DFT results

[LAK on r²SCAN geometries] reduced-density amorphous InGaZnO₄ (ρ = 5.24 g cm⁻³), O atom (neighbours Zn at 2.02 Å (which has 4 O), In at 2.07 Å (6 O), Zn at 2.14 Å (5 O), In at 2.18 Å (4 O); 5.28 Å from the defect) at an O vacancy holding one H (charge 0; as H on metal; the missing O was bonded to 2 Ga and 1 Zn; nearest metals Ga at 1.7 Å, Zn at 2.0 Å, Ga at 2.3 Å, Zn at 3.0 Å and Zn at 3.4 Å) (remark: not checked against measurements; a learned potential made the glass; it may ionize in a larger cell; this form is never the stable one in HSE06): oxygen-17 isotropic hyperfine coupling (HFC) = -68.3 MHz, principal ¹⁷O hyperfine coupling constant of smallest magnitude = -54.7 MHz, principal ¹⁷O hyperfine coupling constant of intermediate magnitude = -54.8 MHz, ¹⁷O hyperfine tensor eigenvalue of greatest magnitude = -95.3 MHz
[HSE06 on r²SCAN geometries] amorphous Ga-Zn mixed oxide with a molar Ga-to-Zn ratio of 1:1, O atom (neighbours Ga at 1.87 Å (which has 5 O), Ga at 1.91 Å (3 O), Zn at 1.98 Å (4 O); 2.33 Å from the defect) at an O vacancy holding one H (charge 0; as H on metal; the missing O was bonded to 2 Ga and 2 Zn; nearest metals Ga at 1.7 Å, Ga at 1.9 Å, Zn at 2.2 Å, Zn at 2.4 Å and Zn at 3.5 Å) (remark: not checked against measurements; a learned potential made the glass; this form is never the stable one in HSE06): oxygen-17 isotropic hyperfine coupling (HFC) = -42.3 MHz, principal ¹⁷O hyperfine coupling constant of smallest magnitude = -31.7 MHz, principal ¹⁷O hyperfine coupling constant of intermediate magnitude = -31.8 MHz, ¹⁷O hyperfine tensor eigenvalue of greatest magnitude = -63.6 MHz
[r²SCAN] amorphous In-Ga-Zn oxide (In:Ga:Zn = 1:4:1), O atom (neighbours Ga at 1.84 Å (which has 4 O), Ga at 1.89 Å (4 O), Ga at 1.94 Å (4 O); 2.73 Å from the defect) at an O vacancy (charge +1; the missing O was bonded to 2 Ga and 1 Zn; nearest metals Ga at 1.7 Å, Zn at 1.7 Å, Ga at 2.9 Å, Ga at 3.1 Å and Ga at 3.3 Å) (remark: not checked against measurements; a learned potential made the glass; this form is never the stable one in HSE06): oxygen-17 isotropic hyperfine coupling (HFC) = -66.0 MHz, principal ¹⁷O hyperfine coupling constant of smallest magnitude = -57.7 MHz, principal ¹⁷O hyperfine coupling constant of intermediate magnitude = -57.9 MHz, ¹⁷O hyperfine tensor eigenvalue of greatest magnitude = -82.3 MHz
[HSE06 on r²SCAN geometries] a-In–Ga–Zn–O with cation ratio In:Ga:Zn = 1:3:6, O atom (neighbours Ga at 1.86 Å (which has 4 O), Ga at 1.87 Å (3 O), Zn at 1.96 Å (5 O); 3.31 Å from the defect) at an O vacancy holding one H (charge 0; as H on metal; the missing O was bonded to 1 In, 1 Ga and 1 Zn; nearest metals Ga at 2.1 Å, Zn at 2.2 Å, In at 2.2 Å, Zn at 3.3 Å and Zn at 3.5 Å) (remark: not checked against measurements; a learned potential made the glass; it may ionize in a larger cell; this form is never the stable one in HSE06): oxygen-17 isotropic hyperfine coupling (HFC) = -84.0 MHz, principal ¹⁷O hyperfine coupling constant of smallest magnitude = -75.0 MHz, principal ¹⁷O hyperfine coupling constant of intermediate magnitude = -76.0 MHz, ¹⁷O hyperfine tensor eigenvalue of greatest magnitude = -101 MHz
[r²SCAN] amorphous Ga-Zn mixed oxide with a molar Ga-to-Zn ratio of 1:2, O atom (neighbours Ga at 1.84 Å (which has 3 O), Ga at 1.94 Å (5 O), Zn at 2.12 Å (4 O); 2.99 Å from the defect) at an O vacancy (charge +1; the missing O was bonded to 3 Ga and 1 Zn; nearest metals Ga at 1.7 Å, Ga at 1.9 Å, Ga at 2.3 Å, Zn at 2.4 Å and Ga at 3.1 Å) (remark: not checked against measurements; a learned potential made the glass; this form is never the stable one in HSE06): oxygen-17 isotropic hyperfine coupling (HFC) = -24.3 MHz, principal ¹⁷O hyperfine coupling constant of smallest magnitude = -13.4 MHz, principal ¹⁷O hyperfine coupling constant of intermediate magnitude = -13.9 MHz, ¹⁷O hyperfine tensor eigenvalue of greatest magnitude = -45.8 MHz
[r²SCAN] amorphous In-Zn mixed oxide with a molar In-to-Zn ratio of 1:3, O atom (neighbours Zn at 1.98 Å (which has 4 O), Zn at 2.05 Å (4 O), In at 2.09 Å (4 O), In at 2.25 Å (6 O); 1.72 Å from the defect) at an O vacancy holding one H (charge 0; as H on metal; the missing O was bonded to 2 In and 2 Zn; nearest metals In at 2.0 Å, Zn at 2.1 Å, Zn at 2.3 Å, In at 2.6 Å and Zn at 2.7 Å) (remark: not checked against measurements; a learned potential made the glass; it may ionize in a larger cell; this form is never the stable one in HSE06): oxygen-17 isotropic hyperfine coupling (HFC) = -60.7 MHz, principal ¹⁷O hyperfine coupling constant of smallest magnitude = -50.9 MHz, principal ¹⁷O hyperfine coupling constant of intermediate magnitude = -51.1 MHz, ¹⁷O hyperfine tensor eigenvalue of greatest magnitude = -80.0 MHz
[r²SCAN] amorphous Ga-Zn oxide (Ga:Zn = 2:1), O atom (neighbours Ga at 1.81 Å (which has 4 O), Zn at 1.94 Å (4 O), Zn at 1.96 Å (3 O); 2.27 Å from the defect) at an O vacancy (charge +1; the missing O was bonded to 2 Ga and 2 Zn; nearest metals Zn at 1.8 Å, Zn at 1.8 Å, Ga at 2.1 Å, Ga at 2.4 Å and Ga at 3.5 Å) (remark: not checked against measurements; a learned potential made the glass; this form is never the stable one in HSE06): oxygen-17 isotropic hyperfine coupling (HFC) = -82.0 MHz, principal ¹⁷O hyperfine coupling constant of smallest magnitude = -72.0 MHz, principal ¹⁷O hyperfine coupling constant of intermediate magnitude = -72.0 MHz, ¹⁷O hyperfine tensor eigenvalue of greatest magnitude = -100 MHz